First-principles data

| Formula | Space group | Theory | Atomic volume [Å^3/atom] |
|---|---|---|---|
| KV₂O₄(SeO₃) | Pnma | r²SCAN+U | 16 |
| Fe₅Co₆Rh | Cmmm | r2SCAN | 12 |
| ZrMoAl₆ | P4/mmm | r2SCAN | 16 |
| GdAt₂Cl | C2/m | r²SCAN+rVV10 | 43 |
| Mn₃CuAl₄ | P4/mmm | r2SCAN | 14 |
| MgPd₄In₃ | I4/mmm | r2SCAN | 17 |
| Cr₂FeGeN | Pmm2 | r2SCAN | 12 |
| K₂CaPu₃O₁₂ | C2/m | r2SCAN | 16 |
| SrFe₂AmO₆ | Pmn2₁ | r²SCAN+U | 12 |
| Rb₂Ag₂SnTe₄ | Fmm2 | r²SCAN+rVV10 | 33 |
| BaCaPtO₃ | C2/m | r2SCAN | 15 |
| PbMnTeO₆ | P312 | r²SCAN+U | 14 |
| Bi₂O(SeO₄)₂ | P1̄ | r2SCAN | 15 |
| HfFe₆Zn₆ | Immm | r2SCAN | 14 |
| BaGe(SO₄)₂ | R3̄m | r2SCAN | 13 |
| Y₂Ir₃CuGe₄ | P4̄m2 | r2SCAN | 18 |